1. WAs2 in C2/m: r2SCAN+rVV10 shear elastic modulus 98 GPa, Young's modulus (Y) 246 GPa
2. Li4Ag2Te3 in P-3m1: r2SCAN+D4 shear elastic modulus 13.5 GPa, Young's modulus (Y) 35.7 GPa
3. LaScPd2Bi2 in R3m: DFT (r2SCAN) shear elastic modulus 35 GPa, Young's modulus (Y) 93 GPa
4. SiBCP in P3m1: DFT (r2SCAN) shear elastic modulus 186 GPa, Young's modulus (Y) 421 GPa
5. CaFeO3 in P21/m: DFT (r2SCAN) shear elastic modulus 92 GPa, Young's modulus (Y) 229 GPa
6. Cu2MgTiS4 in P-42m: DFT (r2SCAN) shear elastic modulus 20 GPa, Young's modulus (Y) 51 GPa
7. Na6Li16CaP8 in Fm-3m: r2SCAN+rVV10 shear elastic modulus 31.3 GPa, Young's modulus (Y) 75.8 GPa
8. Hg3IrO6 in R-3: DFT (r2SCAN) shear elastic modulus 18 GPa, Young's modulus (Y) 50 GPa
9. Si3BC3N in R3m: DFT-PBEsol shear elastic modulus 170 GPa, Young's modulus (Y) 390 GPa
10. Cu24MgAl7S32 in P-43m: DFT (r2SCAN) shear elastic modulus 25 GPa, Young's modulus (Y) 69 GPa
11. CoTiSe in R3m: DFT (r2SCAN) shear elastic modulus 25 GPa, Young's modulus (Y) 70 GPa
12. TaNbFeOsSb2 in Pmm2: DFT (r2SCAN) shear elastic modulus 85 GPa, Young's modulus (Y) 223 GPa
13. Li2CrW2O8 in P-1: r2SCAN+U shear elastic modulus 51 GPa, Young's modulus (Y) 133 GPa
14. Y4Ta19Bi4Sb6O4 in P1: r2SCAN+rVV10 shear elastic modulus 61 GPa, Young's modulus (Y) 158 GPa
15. SmLuO2(O2) in Cm: DFT (r2SCAN) shear elastic modulus 51 GPa, Young's modulus (Y) 139 GPa
16. BeSnO3 in Cmcm: DFT (r2SCAN) shear elastic modulus 72 GPa, Young's modulus (Y) 190 GPa
17. CuMg3O4 in P4122: r2SCAN+U+rVV10 shear elastic modulus 107 GPa, Young's modulus (Y) 265 GPa
18. CaF2-type platinum dialuminide: DFT (r2SCAN) shear elastic modulus 44 GPa, Young's modulus (Y) 121 GPa
19. La7ScMo6O30 in R-3: r2SCAN+U shear elastic modulus 57 GPa, Young's modulus (Y) 145 GPa
20. GdFeCo in Imma: DFT (r2SCAN) shear elastic modulus 48 GPa, Young's modulus (Y) 125 GPa
21. Na2YO2 in P-3m1: r2SCAN+rVV10 shear elastic modulus 22 GPa, Young's modulus (Y) 58 GPa
22. ordered PtSe0.5S0.5 in P-4m2: DFT (r2SCAN) shear elastic modulus 30 GPa, Young's modulus (Y) 83 GPa
23. DyAlWO6 in Pna2_1: DFT (r2SCAN) shear elastic modulus 113 GPa, Young's modulus (Y) 285 GPa
24. Mg2NiZnGe2 in P-4m2: DFT-PBEsol shear elastic modulus 38 GPa, Young's modulus (Y) 100 GPa
25. YZnAsO in R-3m: r2SCAN+rVV10 shear elastic modulus 56 GPa, Young's modulus (Y) 141 GPa
26. Tl5V3O12 in C2/c: r2SCAN+U shear elastic modulus 23 GPa, Young's modulus (Y) 60 GPa
27. Ba2Hf7O16 in R-3: DFT (r2SCAN) shear elastic modulus 90 GPa, Young's modulus (Y) 235 GPa
28. LiWO2 in C2/c: r2SCAN+U shear elastic modulus 40 GPa, Young's modulus (Y) 106 GPa
29. MnV3Cl8 in P-3m1: r2SCAN+U+rVV10 shear elastic modulus 14 GPa, Young's modulus (Y) 36 GPa
30. wurtzite MgO in P63mc: DFT (r2SCAN) shear elastic modulus 48 GPa, Young's modulus (Y) 127 GPa [measured: MgO (Fm-3m): Young's modulus = 310 GPa (ceramic, 298 K); MgO (periclase, Fm-3m): shear modulus = 130.8 GPa (298 K)]
31. zinc-blende cadmium(II) telluride in F-43m: r2SCAN+rVV10 shear elastic modulus 14 GPa, Young's modulus (Y) 37 GPa [measured: shear modulus = 14 GPa (polycrystal, 298 K), Young's modulus = 37 GPa (zincblende)]
32. ScGe in Cmcm: DFT (r2SCAN) shear elastic modulus 64 GPa, Young's modulus (Y) 157 GPa